Computed values

Q: What does r2SCAN, against HSE06's band edges give for interstitial H in Be4CdPo3Te2 (Imm2)?
A: The ΔE_form(H_i, q = +1, E_F = E_VBM) for a H2 gas reservoir is 1.71 eV.

Q: What does r2SCAN, against HSE06's band edges give for H in an interstitial position in InAlO3 (Pnma)?
A: The ΔE_form(H_i, q = +1, E_F = E_VBM) for a H2 gas reservoir is -2.44 eV.

Task: estimate the r2SCAN, against HSE06's band edges result for H in an interstitial position in LiGaZrSn2Ta2O13 (C2221).
Answer: ΔE_form(H_i, q = +1, E_F = E_VBM) for a H2 gas reservoir -2.77 eV

Q: What does r2SCAN, against HSE06's band edges give for H in an interstitial position in KAl3O5 (P212121)?
A: The ΔE_form(H_i, q = +1, E_F = E_VBM) for a H2 gas reservoir is -2.04 eV.

Task: estimate the r2SCAN, against HSE06's band edges result for interstitial H in bixbyite In2O3 (Ia-3).
Answer: ΔE_form(H_i, q = +1, E_F = E_VBM) for a H2 gas reservoir -1.80 eV

Task: estimate the r2SCAN, against HSE06's band edges result for H in an interstitial position in Y3ScO6 (Ia-3).
Answer: ΔE_form(H_i, q = +1, E_F = E_VBM) for a H2 gas reservoir -2.02 eV

Task: estimate the r2SCAN, against HSE06's band edges result for interstitial H in monoclinic GaAlO3 (C2/m).
Answer: ΔE_form(H_i, q = +1, E_F = E_VBM) for a H2 gas reservoir -1.93 eV